EAM (force field) run on TaPt3 [Pm-3m], +1% isotropic strain within the (110) plane finished: strain energy per atom = 1.806 meV/atom, average in-plane stress (tensile positive) = 1.804 GPa
r2SCAN run on Mg2LaAs2 [P-3m1], +4.5% biaxial strain in the (0001) plane (remark: doubtful) finished: strain energy per atom = 32.04 meV/atom
PET-OMat-S (machine-learned potential) run on Ti2NbMn3 [P4/mmm], -2.25% uniaxial strain along [001] finished: strain energy per atom = 5.883 meV/atom, stress along the uniaxial loading direction (positive for tension) = -6.176 GPa
PET-MAD-S 1.6 (machine-learned potential) run on Nb6Cr [C2/m], +1% isotropic strain within the (010) plane finished: strain energy per atom = 2.283 meV/atom, average in-plane stress (tensile positive) = 2.066 GPa
MACE-MPA-0 (machine-learned potential) run on InAlP2 [P-4m2], +3% uniaxial strain along [001] finished: strain energy per atom = 4.359 meV/atom, stress along the uniaxial loading direction (positive for tension) = 1.988 GPa
vdW-DF3-opt2 run on tetradymite-type Sb2SeTe2, shear strain of +3.6% between the [1-100] and [0001] directions finished: strain energy per atom = 2.882 meV/atom, shearing stress = 0.763 GPa
PET-OMAD-S (machine-learned potential) run on GeSi13 [Cm], uniaxial [010] strain of +1.6% finished: strain energy per atom = 1.926 meV/atom, stress along the uniaxial loading direction (positive for tension) = 1.921 GPa
rev-vdW-DF2 run on Ga3AlTeSe3 [P3m1], +0.5% biaxial strain in the (0001) plane finished: strain energy per atom = 0.341 meV/atom, average in-plane stress (tensile positive) = 0.494 GPa
PET-MAD-S 1.6 (machine-learned potential) run on SrPtCuGa2 [P4/nmm], +1% isotropic strain within the (001) plane finished: strain energy per atom = 1.017 meV/atom, average in-plane stress (tensile positive) = 0.833 GPa
PET-OMat-S (machine-learned potential) run on fergusonite gadolinium niobate, uniaxial [010] strain of -2% finished: strain energy per atom = 2.526 meV/atom, stress along the uniaxial loading direction (positive for tension) = -3.184 GPa
SevenNet-l3i5 (machine-learned potential) run on Ga2S2Te [I41md], uniaxial [100] strain of +1% finished: strain energy per atom = 0.335 meV/atom, stress along the uniaxial loading direction (positive for tension) = 0.394 GPa
PET-OMAD-S (machine-learned potential) run on CdTiO3 [Pnma], -0.8% uniaxial strain along [001] finished: strain energy per atom = 0.488 meV/atom, stress along the uniaxial loading direction (positive for tension) = -1.804 GPa
PET-OMat-S (machine-learned potential) run on Pt2PdFe9 [P4/mmm], -1.5% uniaxial strain along [001], other dimensions held finished: strain energy per atom = 1.174 meV/atom, stress along the uniaxial loading direction (positive for tension) = -1.955 GPa
LDA run on SnS2 [R-3m], -2.4% uniaxial strain along [1-100] finished: strain energy per atom = 4.827 meV/atom, stress along the uniaxial loading direction (positive for tension) = -2.881 GPa
LDA run on SnSSe [P63mc], +3% biaxial strain in the (0001) plane, other dimensions held finished: strain energy per atom = 19.21 meV/atom, average in-plane stress (tensile positive) = 4.108 GPa
SevenNet-l3i5 (machine-learned potential) run on Ti3Nb3Ge4 [Amm2], +2% isotropic strain within the (001) plane finished: strain energy per atom = 9.204 meV/atom, average in-plane stress (tensile positive) = 4.333 GPa